Simulation summary

* orthorhombic Mn2CoB2 (Cmmm): hybrid DFT (HSE06) net moment 1.61 μB per atom
* full-Heusler ScCo2Sn, (001)-plane biaxial strain: +3%: MS1 net moment 0.47 μB per atom [experiment: unstrained ScCo2Sn (Fm-3m): saturation moment per atom = 0.255 μB (at 4.2 or 5 K)]
* CoPdNi2 (R3m): HISS (remark: doubtful: the cell isn't fully relaxed) net moment 1.02 μB per atom
* tetragonal WFe2Ni (P4/mmm), at 2.5 GPa: PBEsol+SOC net moment 0.44 μB per atom
* tetragonal Hf4VRu (P4/mmm): HSE12s (remark: not the ground state) net moment 0.66 μB per atom
* tetragonal Pd3FeAg2 (P4/mmm): DFT (LDA) net moment 0.62 μB per atom
* CrMo2Fe6Si3 (Immm): OFR2 net moment 0.47 μB per atom
* orthorhombic IrPdO4 (Cmmm): MS2 net moment 0.20 μB per atom